First-principles data

Crystal  System  Functional  Remark  Et − Ev (+4/+3), a-In2O3 [eV]
an O vacancy with added S near the interface of amorphous HfO2 on amorphous In2O3  2.0 Å into the amorphous HfO2 from interface 1  HISS  one site in one model; one charge is only metastable; the same calculation in HSE06 missed its lab check  3.42